DFT results

HSE predicts that substitutional Ge on an Hf site near the amorphous HfO2/amorphous SiO2 interface (0.1 Å into the amorphous HfO2 from interface 2, at a site bonded to 7 O) (remark: one site in one model) has a total spin moment in charge state 0 of 0.00 μB, a shortest bond distance from the Ge atom, to a neighbouring O, charge state 0 of 1.721 Å and an IAO partial charge on Ge (charge state 0) of 1.61 e. HSE predicts that a Si vacancy with 3 N in place of 3 C beside it near the interface of nitrided SiO2 on the polar faces of 4H-SiC (3.2 Å into the 4H-SiC from interface 1, the Si face, (0001), of 4H-SiC against nitrided SiO2) (remark: one site in one model) has a total spin moment in charge state +1 of 0.00 μB. HSE gives Cu replacing Ga, plus added H, near the interface of an amorphous HfO2 layer on amorphous InGaZnO4 (3.1 Å into the amorphous InGaZnO4 from interface 1) (remark: one site in one model) a total spin moment in charge state +1 of 0.00 μB. HSE predicts that substitutional N on an O site near the amorphous HfO2/amorphous InGa3Zn2O8 interface (1.1 Å into the amorphous HfO2 from interface 1, at a site bonded to 3 Hf) (remark: one site in one model) has a total spin moment in charge state +2 of 1 μB, a shortest bond distance from the N atom, to a neighbouring O, charge state +2 of 1.348 Å, an IAO partial charge on N (charge state +2) of -0.38 e and a peak single-atom spin from Hirshfeld population analysis, on N, in the +2 charge state of 0.60 μB. HSE predicts that an Cl-containing O vacancy near the interface of Al2O3 on an As-terminated In0.5Ga0.5As(001) surface (1.0 Å into the amorphous Al2O3 from interface 1, the upper As-terminated (001) face of In0.5Ga0.5As against Al2O3) (remark: one site in one model) has a total spin moment in charge state 0 of 1 μB, a shortest bond distance from the Cl atom, to a neighbouring Al, charge state 0 of 2.199 Å, an IAO partial charge on Cl (charge state 0) of -0.17 e and a peak single-atom spin from Hirshfeld population analysis, on Al, in the 0 charge state of 0.30 μB. HSE predicts that a single Si vacancy in the near-interface region of SiO2 on (111)-oriented Si (1.5 Å into the Si from interface 2, at a site bonded to 4 Si) (remark: one site in one model) has a total spin moment in charge state -2 of 0.00 μB and a minimum Si–Si distance across the vacancy (q = -2) of 2.58 Å. HSE gives an O vacancy with added N near the interface of HfO2 on GaN(0001) (0.8 Å into the amorphous HfO2 from interface 1, the Ga face, (0001), of GaN against HfO2) (remark: one site in one model) a total spin moment in charge state -1 of 0.00 μB, a shortest bond distance from the N atom, to a neighbouring Ga, charge state -1 of 1.829 Å and an IAO partial charge on N (charge state -1) of -0.90 e. HSE predicts that an O vacancy with 2 N in place of 2 O beside it near the interface of Al2O3 on Si(001) (0.2 Å into the amorphous Al2O3 from interface 1, the upper (001) face of Si against Al2O3) (remark: one site in one model; its rebonding leaves an atom further out short of a bond) has a total spin moment in charge state +2 of 0.00 μB. HSE predicts that a V_O–N complex (2 N in place of 2 O next to the vacancy) near the a-SiO2/a-InGaZnO4 interface in model 2 (1.3 Å into the amorphous InGaZnO4 from interface 2) (remark: one site in one model; the defect moves or rebonds away from this site) has a total spin moment in charge state +6 of 0.00 μB. HSE gives substitutional N on an O site near the amorphous HfO2/amorphous In3GaZn2O8 interface (6.4 Å into the amorphous In3GaZn2O8 from interface 1, at a site bonded to 1 Ga + 2 In + 1 Zn) (remark: one site in one model) a total spin moment in charge state 0 of 1 μB, a shortest bond distance from the N atom, to a neighbouring Ga, charge state 0 of 1.881 Å, an IAO partial charge on N (charge state 0) of -0.70 e and a peak single-atom spin from Hirshfeld population analysis, on N, in the 0 charge state of 0.76 μB. HSE predicts that a single Ge vacancy in the near-interface region of Al2O3 on (001)-oriented Ge (4.7 Å into the Ge from interface 1, the upper (001) face of Ge against Al2O3, at a site bonded to 4 Ge) (remark: one site in one model) has a total spin moment in charge state -1 of 1 μB, a minimum Ge–Ge distance across the vacancy (q = -1) of 3.22 Å and a peak single-atom spin from Hirshfeld population analysis, on Ge, in the -1 charge state of 0.15 μB. HSE predicts that O vacancy with added N near the amorphous Al2O3/amorphous InGaZnO4 interface (2.0 Å into the amorphous Al2O3 from interface 2) (remark: one site in one model; the passivant doesn't stay bonded at the defect) has a total spin moment in charge state +5 of 0.00 μB, a shortest bond distance from the N atom, to a neighbouring O, charge state +5 of 1.224 Å and an IAO partial charge on N (charge state +5) of 0.38 e.